Simulation summary

At the DFT-r2SCAN level, a Zn atom (bonded to 4 O; 2.48 Å from the defect) at interstitial H (charge -1; as a hydroxyl; nearest metals Zn at 2.3 Å, Zn at 2.4 Å, Zn at 2.5 Å, Zn at 2.5 Å and Zn at 2.5 Å) in a-In-Zn-O (cation ratio In:Zn = 1:3) (remark: not checked against measurements; a learned potential made the glass; it may ionize in a larger cell; metals trap two of the electrons, and in HSE06 such forms are almost never as stable as charge +1; without the cell's charged background, about 0.2 eV higher per unit of positive charge; with the core hole its sign may differ) shows an initial-state Zn 1s core-level binding energy shift relative to the Zn average in the defect-free film of 0.33 eV and a defect-induced initial-state shift in the Zn 1s binding energy of the same atom of 0.11 eV.